First-principles data

r²SCAN+rVV10 run on copper gallium oxide (CuGaO₂) (P4mm) finished: density of states within about 0.2 eV of the Fermi level = 0.340 states/eV per atom, mean Fermi velocity = 5.349 10⁵ m/s
revPBE run on Ga2BiBr (P-6m2) finished: density of states within about 0.2 eV of the Fermi level = 0.243 states/eV per atom
DFT (LDA) run on PbCuAg₂ (P6̄m2), under an applied pressure of 4 GPa finished: density of states within about 0.2 eV of the Fermi level = 0.339 states/eV per atom
DFT-PBEsol run on CuInOTe (Pmm2), cell parameters taken from ScCuOTe (remark: doubtful) finished: density of states within about 0.2 eV of the Fermi level = 0.288 states/eV per atom
vdW-DF-cx run on Ni₃Ru₃ZrSc (P4̄m2), +1.6% uniaxial deformation along [110] finished: density of states within about 0.2 eV of the Fermi level = 0.987 states/eV per atom
rSCAN run on HfPt2Se6 (P-3m1), +0.5% uniaxial strain along [1-100] finished: density of states within about 0.2 eV of the Fermi level = 0.103 states/eV per atom
DFT (LDA) run on Nb₃CN₂ (R32) finished: density of states within about 0.2 eV of the Fermi level = 0.424 states/eV per atom
DFT-PBEsol run on ZrHf₄CN₄ (R3m), +2.4% strain along [11̄00], no Poisson relaxation finished: density of states within about 0.2 eV of the Fermi level = 0.303 states/eV per atom
DFT (LDA) run on TiPtSi4 (Amm2), on the lattice of TiNiSi4 finished: density of states within about 0.2 eV of the Fermi level = 0.545 states/eV per atom
DFT-r2SCAN run on PtZrP₂Cl₂ (P2/m) finished: density of states within about 0.2 eV of the Fermi level = 0.246 states/eV per atom
DFT (LDA) run on TlSr (Pm3̄m) finished: density of states within about 0.2 eV of the Fermi level = 0.547 states/eV per atom, mean Fermi velocity = 7.726 10⁵ m/s
DFT-PBEsol run on CdMg₂Cu₃As₄ (P4̄2m), cell parameters taken from Cu₃Mg₂CdP₄ finished: density of states within about 0.2 eV of the Fermi level = 0.409 states/eV per atom
DFT (LDA) run on ordered Zr₀.₅Hf₀.₅Si (P2₁/m), cell parameters taken from ZrTiSi₂ finished: density of states within about 0.2 eV of the Fermi level = 0.240 states/eV per atom
WC run on rock-salt zirconium nitride (Fm3̄m), under biaxial strain of +0.8% in the (001) plane finished: density of states within about 0.2 eV of the Fermi level = 0.332 states/eV per atom, mean Fermi velocity = 10.21 10⁵ m/s, energy relative to the unstrained cell = 3.188 meV/atom, mean in-plane stress, positive in tension = 5.172 GPa
DFT-PBEsol run on NiPdCoFe (Pmmm) finished: density of states within about 0.2 eV of the Fermi level = 0.727 states/eV per atom, spin polarisation near the Fermi level = -60.98 %, largest spin moment on one atom = 2.848 μB
DFT-PBE run on copper (Cu) finished: density of states within about 0.2 eV of the Fermi level = 0.307 states/eV per atom, mean Fermi velocity = 10.77 10⁵ m/s, shear modulus (Hill average) = 52.28 GPa, Young's modulus (Hill average) = 139.4 GPa, elastic constant C11 = 175.2 GPa, elastic constant C12 = 121.0 GPa [experiment: shear modulus = 48.3 GPa (fcc), Young's modulus = 123 GPa (fcc), C11 = 171 GPa (single crystal, 298 K), C12 = 121.4 GPa (cubic, single crystal, 298 K)]